Calculated properties

Q: What does r²SCAN give for Li2SrHgF8 [P-1]?
A: The electron m* at 20° relative to [10−1] is 7.8 m_0 and the electron effective mass me* (14° off the b-axis) is 24 m_0.

Q: What does r²SCAN give for the Ag-Au-Sn compound Ag2Au3Sn2 [C2/m]?
A: The per-atom electron population of the occupied Ag(4d) states is 9.8, the Ag 4d-band center vs. EF (occupied states) is -4.75 eV, the per-atom electron population of the occupied Au(5d) states is 9.7, the Au 5d-band center vs. EF (occupied states) is -4.73 eV, the per-atom electron population of the occupied Sn(5s) states is 1.7 and the Sn 5s-band center vs. EF (occupied states) is -7.17 eV.

Q: What does r²SCAN give for C2NbP2V3 [P3m1]?
A: The PDOS(EF) of niobium 4d orbitals per eV per atom of Nb is 0.42, the PDOS(EF) of vanadium 3d orbitals per eV per atom of V is 0.76, the PDOS(EF) of carbon 2p orbitals per eV per atom of C is 0.072 and the PDOS(EF) of phosphorus 3p orbitals per eV per atom of P is 0.097.

Task: estimate the r²SCAN result for the Y-Ir compound Y3Ir2 [R-3c].
Answer: average Bader charge of Y 1.57 e and average Bader charge of Ir -2.35 e

Task: estimate the r²SCAN result for Sc3ZnC [Pm-3m].
Answer: scandium electric field gradient (Vzz) -11.0 ×10²¹ V/m², (Vxx − Vyy)/Vzz at the Sc site 0.00, abs(CQ) for Sc 58.4 MHz, highest ν_NQR(Sc) 12.5 MHz, zinc electric field gradient (Vzz) 0.00 ×10²¹ V/m² and carbon electric field gradient (Vzz) 0.00 ×10²¹ V/m²

Task: estimate the HSE06 result for GeSe4Tl2U [P2/m].
Answer: theoretical Eg^dir 1.78 eV

Q: What does r²SCAN+U give for CaMg6MnO8 [P4/mmm]?
A: The theoretical electronic band gap is 2.29 eV.

Q: What does r²SCAN give for AgN2NaO4 [Fdd2]?
A: The mean Na Bader volume is 8.6 Å³, the mean Ag Bader volume is 20.9 Å³, the mean N Bader volume is 10.3 Å³ and the mean O Bader volume is 14.9 Å³.

Q: What does r²SCAN give for the Ca-Mg-Zn compound Ca2MgZn2 [C2/c]?
A: The DOS at EF is 0.62 per eV per atom.

Task: estimate the r²SCAN result for Ba4Au3Ga [Pmm2].
Answer: C44 14.3 GPa, C55 11.3 GPa and C66 12.3 GPa

Task: estimate the r²SCAN result for the Ca-La-Pd-Ga compound CaLaPd5Ga2 [P4/mmm].
Answer: cell volume per atom 18.7 Å^3/atom

Task: estimate the r²SCAN result for the Ca-Mn-Ga compound CaMnGa4 [Pmma].
Answer: DOS at EF 0.41 per eV per atom